According to optB88-vdW//rev-vdW-DF2, the reaction Ru(cymene)(chd)* → Ru(cyclo[CH2CHCHCHCHCH])(cymene)* + H* on Ru(10-15) precovered with 11.8 H per nm² (1.69 nm² cell, chd: 1,3-cyclohexadiene, cymene: p-cymene) (remark: the same calculation in rev-vdW-DF2 missed its lab check on clean surfaces' barriers; an adsorbate's ring lies on the surface, and has nearly left its metal; an adsorbed state may be short-lived; it may split as it lands; no saddle, as the path falls straight to the products) has an energy of the proposed path's top above the adsorbed reactant of 0.17 eV. According to optB88-vdW//rev-vdW-DF2, the reaction AlH3(N(CH3)3)* → AlH3* + N(CH3)3* on Rh(111) precovered with 2.5 Me-amd per nm² (1.57 nm² cell, Me-amd: N,N'-dimethylacetamidinate) (remark: the same calculation in rev-vdW-DF2 missed its lab check on clean surfaces' barriers; it may split as it lands; no saddle, and the path may rise further) has an energy of the proposed path's top above the adsorbed reactant of 1.16 eV. At the r²SCAN+rVV10//rev-vdW-DF2 level, the decomposition of *Ir(CH2CHCH2)3 to *Ir(CH2CHCH2)2 and *CH2CHCH2 on CO-modified Ir(111) (CO coverage 5.6 nm⁻²) (periodic surface cell of 1.61 square nanometres) (remark: the same calculation in rev-vdW-DF2 missed its lab check on clean surfaces' barriers; the barrier may be too high, as the path starts above the reactants' lowest state; no saddle was found on the path) shows an energy of the proposed path's top above the adsorbed reactant of 0.52 eV. According to RPBE//rev-vdW-DF2, the reaction MoO2(acac)2* → MoO(acac)2* + O* on Mo(321) precovered with 7.8 H per nm² (1.67 nm² cell, acac: acetylacetonate) (remark: the barrier may be far too high, as the path may not begin at the reactant's lowest pose; no saddle was found on the path) has an energy of the proposed path's top above the adsorbed reactant of 1.08 eV and an energy of the proposed path's top relative to the gas-phase reactant of -1.31 eV. At the rev-vdW-DF2 level, the reaction Al(N(CH3)2)(EtCp)* → Al(N(CH3)2)* + (EtCp)* on Al/Ni-terminated NiAl(110) (remark: this method missed its lab check; no saddle was found on the path) shows an energy of the proposed path's top above the adsorbed reactant of 0.96 eV. According to rev-vdW-DF2, the reaction SiH3N(CH3)2* → N(CH3)2* + SiH3* on Ru/Si-terminated CsCl-type RuSi(110) precovered with 6.2 CO per nm² (periodic surface cell of 0.97 square nanometres) (remark: this method missed its lab check on clean surfaces' barriers; the surface itself rearranges; an adsorbed state may be short-lived; no saddle was found on the path) has an energy of the proposed path's top above the adsorbed reactant of 0.66 eV. According to RPBE//rev-vdW-DF2, the reaction Sc(Me-amd)Cp2* → Sc(Me-amd)(Cp)* + (Cp)* on Al/Sc-terminated Al3Sc(111) precovered with 2.5 CH3CH(CH2)CH3 per nm² (2.03 nm² cell, Me-amd: N,N'-dimethylacetamidinate) (remark: the barrier may be far too high, as the path may not begin at the reactant's lowest pose; the barrier may be far too high, as the top wasn't joined to the reactant; no saddle, as the path falls straight to the products; the reactant is unbound in this method, so this means little) has an energy of the proposed path's top above the adsorbed reactant of 1.89 eV.